DFT results

When TaWC2 (P4/mmm) is calculated with GGA-PBEsol, the density of states within about 0.2 eV of the Fermi level is 0.391 states/eV per atom and the mean Fermi velocity is 8.525 10⁵ m/s.